Calculated properties

| Crystal | System | Method | Remark | Segregation energy at the most favorable segregation site, referenced to the lowest-energy bulk Mo site (negative means segregation is favorable) [eV] |
|---|---|---|---|---|
| carbon-containing Σ = 3 (110) twist boundary in body-centred cubic Mo | 1.19 at/nm² of solute | PBEsol | the same calculation in r2SCAN missed its lab check | -1.25 |